With r2SCAN ΔSCF on r2SCAN+rVV10 geometries, we obtain for an As atom (bonded to 3 H, and to Zr of the surface) of intact adsorbed AsH3 on bare (-111) surface of monoclinic ZrO2 (surface coverage 0.75 nm⁻²) (remark: not checked against measurements) an As 3d5/2 BE shift from As with 3 bonded H neighbors in AsH3 vapor of -0.54 eV, an initial-state contribution to the arsenic 3d5/2 chemical shift from arsenic with 3 bonded hydrogen neighbours in AsH3 vapour of 0.95 eV and a core-hole screening part of the As 3d5/2 CLS relative to As coordinated to 3 H in an isolated AsH3 molecule of -1.49 eV.
Calculations on a surface As atom (bonded to 2 Ga and In, and to F of the adsorbate; 0.6 Å below the adsorbate-free surface's top heavy atom) beside reacted XeF2 (split into Xe (with no bond to the surface), F (on Ga) and F (on As)) on bare (110) face of In0.5Ga0.5As (surface coverage 0.69 nm⁻²) with r2SCAN ΔSCF on r2SCAN+rVV10 geometries (remark: its lab check passed, but had no case like this; the alloy is an ordered stand-in; other products may be lower) yield an As 3d5/2 CLS relative to the substrate component of 1.43 eV, an initial-state contribution to the substrate-referenced arsenic 3d5/2 binding-energy shift of 1.13 eV and an As 3d5/2 XPS shift due to final-state effects, measured from the substrate's own peak of 0.30 eV.